First-principles data

Ge5Te4Se (C2/m, No. 12), holes by HSE06+SOC → thermopower at 600 K for a doping level of 1e+18 cm⁻³ 288 uV/K, thermopower at 600 K for a doping level of 1e+19 cm⁻³ 245 uV/K, thermopower at 600 K for a doping level of 1e+20 cm⁻³ 147 uV/K, thermopower at 600 K for a doping level of 1e+21 cm⁻³ 65 uV/K
WCoSmNaO6 (P21, No. 4) by r2SCAN+U → 1D u_rms(Na) at 0 K 0.067 Å, 1D u_rms(Sm) at 0 K 0.032 Å, 1D u_rms(Co) at 0 K 0.040 Å, 1D u_rms(W) at 0 K 0.027 Å, 1D u_rms(O) at 0 K 0.056 Å
barium calcium tantalum nitride BaCaTaN3 (Cmcm, No. 63), holes by HSE06+SOC → thermopower at 900 K for a doping level of 1e+18 cm⁻³ 795 uV/K, thermopower at 900 K for a doping level of 1e+19 cm⁻³ 597 uV/K, thermopower at 900 K for a doping level of 1e+20 cm⁻³ 399 uV/K, thermopower at 900 K for a doping level of 1e+21 cm⁻³ 208 uV/K
potassium hexafluoropalladate(IV) (P-3m1, No. 164) by r2SCAN meta-GGA → electron Fröhlich coupling constant 11.8, average energy of the polar longitudinal-optic modes 29 meV